Calculated properties

## monoclinic hafnium oxide [P2_1/c], Sc dopant on a Hf site next to a F dopant on an O site, charge -1, spin 1/2, on the O site with 3 Hf at a mean 2.08 Å, about C1 symmetry, nucleus: Sc with 6 O at 2.05 to 2.31 Å and 1 F at 2.19 Å, part of the defect, 4.21 Å from the atom with the most spin
r2SCAN on HSE06 geometries results
N↑ − N↓ in the atom's Voronoi cell: 0.002 electrons